r²SCAN+rVV10 run on Mg4ON2(10-14) surface (R3m, No. 160) (remark: may be polar) finished: surface formation energy = 1.57 J m⁻²
r²SCAN+rVV10 run on KY2SbTe2(0001) surface (P-3m1, No. 164) (remark: may be polar) finished: surface formation energy = 0.84 J m⁻²
r2SCAN run on silver pyrotungstate(110) surface (Fd-3m, No. 227) finished: surface formation energy = 0.81 J m⁻²
r²SCAN+rVV10 run on TlI-type tin(II) sulfide(111) surface finished: surface formation energy = 0.33 J m⁻²
PBEsol run on Ni2PtGa3(041) surface (Cmmm, No. 65), ISPIN = 1 finished: surface formation energy = 1.60 J m⁻²
r2SCAN run on BiAuCl4(100) surface (P4122, No. 91) finished: surface formation energy = 0.08 J m⁻²
r2SCAN run on MgZnGa2S5(001) surface (Pm, No. 6) finished: surface formation energy = 0.03 J m⁻²
r²SCAN+rVV10 run on LiSn2O3(OH)3 (Cm), (001) surface finished: surface formation energy = 0.73 J m⁻²
r²SCAN+rVV10 run on As2O5 (C2/c), (010) surface finished: surface formation energy = 0.59 J m⁻²
r2SCAN run on Ni8Ir18Au(310) surface (Immm, No. 71), ISPIN = 1 finished: surface formation energy = 2.57 J m⁻²
r2SCAN run on ScH2Br(100) surface (P21/c, No. 14) finished: surface formation energy = 0.02 J m⁻²
r²SCAN+D4 run on LiC32O4N2H33(011) surface (P1, No. 1) finished: surface formation energy = 0.10 J m⁻²
r2SCAN run on HfMo7 (C2/m), (13-1) surface finished: surface formation energy = 3.18 J m⁻²
r2SCAN run on Y2NiN (Cmcm), (130) surface, no spin finished: surface formation energy = 1.46 J m⁻²
r²SCAN+rVV10 run on Na6Bi2O(11-1) surface (C2/m, No. 12) finished: surface formation energy = 0.39 J m⁻²
r2SCAN run on OsBeSi(011) surface (Pnma, No. 62) finished: surface formation energy = 1.62 J m⁻²
r2SCAN run on Zr3ZnO (Cmcm), (130) surface finished: surface formation energy = 1.63 J m⁻²
r2SCAN run on aluminium tantalate(001) surface (Pbcn, No. 60) finished: surface formation energy = 1.36 J m⁻²
r2SCAN run on Al2W3N6(10-1) surface (Cm, No. 8) (remark: may be polar) finished: surface formation energy = 1.71 J m⁻²
PBEsol run on CaMgCu2Al2 (Cmmm), (010) surface finished: surface formation energy = 0.99 J m⁻²
r2SCAN run on Ca4ThGe3(0001) surface (P-31m, No. 162) finished: surface formation energy = 0.69 J m⁻²
r2SCAN run on tricobalt boride(010) surface (Pnma, No. 62) finished: surface formation energy = 2.85 J m⁻²
r²SCAN+rVV10 run on rubidium germanium trichloride(310) surface (Pna21, No. 33) finished: surface formation energy = 0.21 J m⁻²
r²SCAN+rVV10 run on V6WSe10S4(0001) surface (R3, No. 146) finished: surface formation energy = 0.19 J m⁻²